Calculated properties

1. CrLiKO₄ (I4̄): PET-MAD-S 1.6 (machine-learned potential) minimum optical phonon frequency ω_min at the Γ point (imaginary modes negative) 28.90 1/cm
2. PdPt₂La₃Mg₃ (P6̄2m): PBEsol minimum optical phonon frequency ω_min at the Γ point (imaginary modes negative) 72.21 1/cm
3. Ga₅NiPdSr (Imm2): PBEsol minimum optical phonon frequency ω_min at the Γ point (imaginary modes negative) 54.72 1/cm
4. LaAuAsH (P3m1): PBEsol minimum optical phonon frequency ω_min at the Γ point (imaginary modes negative) 90.26 1/cm
5. ZrYAs (P4/nmm): PET-OMAD-S (machine-learned potential) minimum optical phonon frequency ω_min at the Γ point (imaginary modes negative) 112.6 1/cm
6. Co₆NbTa₆ (R3̄m): PBEsol minimum optical phonon frequency ω_min at the Γ point (imaginary modes negative) 66.21 1/cm
7. AgYLaMg (P4mm): PBEsol minimum optical phonon frequency ω_min at the Γ point (imaginary modes negative) 78.79 1/cm
8. Zn₂AuPt₃ (P4/mmm): PET-MAD-S 1.6 (machine-learned potential) minimum optical phonon frequency ω_min at the Γ point (imaginary modes negative) 54.31 1/cm
9. Ga₂Mg₄Sr (Cmmm): PBEsol minimum optical phonon frequency ω_min at the Γ point (imaginary modes negative) 85.32 1/cm
10. ScRbTe₂ (P6₃/mmc): PBEsol minimum optical phonon frequency ω_min at the Γ point (imaginary modes negative) 32.12 1/cm
11. Fe₂Mn₅ (C2/c): PET-OMat-S (machine-learned potential) minimum optical phonon frequency ω_min at the Γ point (imaginary modes negative) 137.1 1/cm
12. Ni₂TiHf₂ (Immm): PBEsol minimum optical phonon frequency ω_min at the Γ point (imaginary modes negative) 59.89 1/cm